DFT results

According to dielectric-dependent PBE0, a film of a-Al0.9Si0.1O0.94N0.4 on 4H-SiC (remark: a learned potential made the glass) has a calculated electronic band gap of the insulating layer of 5.611 eV. At the dielectric-dependent PBE0 level, a film of a-ScSmO3 on gallium nitride (remark: a learned potential made the glass; 4f levels left out) shows a calculated electronic band gap of the insulating layer of 5.584 eV. According to dielectric-dependent PBE0, a film of a-Mg0.6Al0.4O1.2 on silicon (remark: a learned potential made the glass; this method failed its lab check) has a calculated electronic band gap of the insulating layer of 6.399 eV. According to dielectric-dependent PBE0, a film of a-Zr0.7Tb0.3O1.13N0.48 on gallium nitride (remark: a learned potential made the glass; 4f levels left out) has a calculated electronic band gap of the insulating layer of 4.029 eV. According to dielectric-dependent PBE0, a film of a-La0.7B0.3O1.5 on gallium arsenide (remark: a learned potential made the glass; this method failed its lab check) has a calculated electronic band gap of the insulating layer of 6.001 eV. At the dielectric-dependent PBE0 level, a film of a-Lu0.6Ta0.4O1.16N0.5 on gallium nitride (remark: a learned potential made the glass) shows a calculated electronic band gap of the insulating layer of 4.109 eV. At the dielectric-dependent PBE0 level, a film of a-Ca0.6Ga0.4O1.2 on ML molybdenum disulfide (remark: a learned potential made the glass; this method failed its lab check) shows a calculated electronic band gap of the insulating layer of 5.420 eV. At the dielectric-dependent PBE0 level, a film of a-Zn0.8Hf0.2O1.2 on gallium nitride (remark: a learned potential made the glass) shows a calculated electronic band gap of the insulating layer of 4.005 eV. According to dielectric-dependent PBE0, a film of a-Ba0.9Al0.1O1.05 on 4H-SiC (remark: a learned potential made the glass) has a calculated electronic band gap of the insulating layer of 4.111 eV. According to dielectric-dependent PBE0, a film of a-Hf0.9Be0.1O1.9 on gallium nitride (remark: a learned potential made the glass) has a calculated electronic band gap of the insulating layer of 6.089 eV. According to dielectric-dependent PBE0, a film of a-Sn0.9Zr0.1O2 on AlGaAs2 (remark: a learned potential made the glass; this method failed its lab check) has a calculated electronic band gap of the insulating layer of 3.485 eV. At the dielectric-dependent PBE0 level, amorphous Si0.6Y0.4O1.54N0.17 on 4H-SiC (remark: a learned potential made the glass) shows a calculated electronic band gap of the insulating layer of 6.842 eV.